With DD-RSH-CAM, we obtain for Zn3S2Te (I-4m2) (under uniaxial strain of -1.5% in the [001] direction) a computed smallest direct gap of 2.550 eV. With AK13, we obtain for SrZn3S4 (P4/mmm) an electron effective mass of 0.21 electron masses. Calculations on TaMo5 (P2/m) with GGA-PBEsol yield a volume of 15.7 Å³ per atom. With WC, we obtain for SrMn2C2 (I4/mmm) a magnetic moment of 0.65 μB per atom. Calculations on Ru5Pt (P-6m2) with WC yield a density of states within about 0.2 eV of the Fermi level of 0.923 states/eV per atom. With PET-OMAD-S (machine-learned potential), we obtain for ordered Hf0.5Zr0.5O2 (Pmn2_1) (under uniaxial strain of +1.5% in the [100] direction) an energy relative to the unstrained cell of 1.709 meV/atom and a uniaxial stress, positive in tension of 3.679 GPa. With GGA-PBEsol, we obtain for SrMnCoP2 (I-4m2) (on the lattice of SrMnIrP2) a density of states within about 0.2 eV of the Fermi level of 0.482 states/eV per atom. With HSE, we obtain for ScZn2 (P-3m1) a density of states within about 0.2 eV of the Fermi level of 0.463 states/eV per atom. Calculations on In3GaP3As (Pm) ((001) biaxial strain, ε = -2.25%) with HSE yield a lowest optical phonon at the zone centre (negative if imaginary) of 57.81 cm⁻¹. With GGA-PBEsol, we obtain for Cs2MoF5 (P4/mmm) (remark: not the ground state) a volume of 22.4 Å³ per atom. Calculations on CsAgCdO2 (C2/m) with MACE-MPA-0 (machine-learned potential) yield a volume of 22.2 Å³ per atom. With LDA (VWN), we obtain for K2O (P4_2/mnm) an electron effective mass of 0.35 electron masses. With r²SCAN+rVV10, we obtain for Ti2S3Te (P3m1) a lowest optical phonon at the zone centre (negative if imaginary) of 22.12 cm⁻¹. With GGA-PBEsol, we obtain for MgCdZn2S4 (R3m) a lowest optical phonon at the zone centre (negative if imaginary) of 36.89 cm⁻¹, a mean electronic relative permittivity of 5.606, a lattice thermal conductivity across the c axis at 300 K of 10.22 W/(m K) and a long-wavelength refractive index (mean over directions) of 2.368. With HSE, we obtain for Zr3Pd4P4 (I-42m) a lowest optical phonon at the zone centre (negative if imaginary) of -57.68 cm⁻¹. With HSE, we obtain for ordered GaAs0.25Sb0.75 (P-4m2) a computed band gap of 0.70 eV. In experiments on GaAs0.25Sb0.75 (alloy, F-43m), the band gap is 0.68 eV (polycrystal, 300 K, optical). Calculations on TaIrZn (Imm2) with HSE yield a lowest optical phonon at the zone centre (negative if imaginary) of 100.3 cm⁻¹. Calculations on InAl5Sb6 (P3m1) with M06-HF yield a computed band gap of 5.38 eV. Calculations on chalcopyrite CdGeAs2 (under uniaxial strain of -1.5% in the [110] direction) with MACE-MPA-0+D3(BJ) (machine-learned potential) yield a lowest optical phonon at the zone centre (negative if imaginary) of 30.23 cm⁻¹. Calculations on CaAgGa2Ge (I4mm) with MACE-MPA-0 (machine-learned potential) yield a lowest optical phonon at the zone centre (negative if imaginary) of 56.82 cm⁻¹. With r²SCAN, we obtain for Ti3AgN2 (P6_3/mmc) a volume of 12.2 Å³ per atom. Calculations on CaLa2Te3 (P-3m1) with rMS-RPBEl yield a density of states within about 0.2 eV of the Fermi level of 0.451 states/eV per atom. With r²SCAN, we obtain for BeZnS2 (P-4m2) (under uniaxial strain of +1.5% in the [001] direction) a lattice constant a of 3.592 Å, a lattice constant c of 5.263 Å, a density of 3.388 g/cm³, a mean distance to the nearest neighbour of 2.187 Å, a shortest distance from Be to its first shell of neighbours of 2.146 Å and a longest distance from Be to its first shell of neighbours of 2.146 Å. Calculations on Lu6WO12 (R-3) with r²SCAN+D3(BJ) yield a static dielectric constant of 22.7. With GGA-PBEsol, we obtain for Ta4C3Si (Pmm2) a density of states within about 0.2 eV of the Fermi level of 0.315 states/eV per atom, a shear modulus (Hill average) of 87.18 GPa, a Young's modulus (Hill average) of 234.1 GPa, a Poisson's ratio (Hill average) of 0.342, a longitudinal speed of sound in a polycrystal of 5.320 km/s and a transverse speed of sound in a polycrystal of 2.605 km/s. With PET-OMat-S (machine-learned potential), we obtain for Li2GeTe3 (Imm2) (remark: without LO-TO splitting) a highest zone-center phonon of 323 cm⁻¹. With GGA-PBEsol, we obtain for ordered WSi0.5Ge0.5 (P2/m) (remark: without LO-TO splitting) a highest zone-center phonon of 364 cm⁻¹. Calculations on WSi2C3 (Imm2) (under uniaxial strain of +1.5% in the [001] direction) with vdW-DF2 (remark: without LO-TO splitting) yield a highest zone-center phonon of 703 cm⁻¹. Calculations on Ni2Te (P63/mmc) with r²SCAN+rVV10 yield a formation energy of 0.07 eV per atom. Calculations on CSi3 (P-4m2) with SCAN yield a computed band gap of 0.00 eV. With mBEEF, we obtain for RuPt2CuAl2 (P-4m2) a volume of 16.3 Å³ per atom. With HSE, we obtain for HfMoGe (Pnma) ((010) biaxial strain, ε = +1%) a computed band gap of 0.00 eV.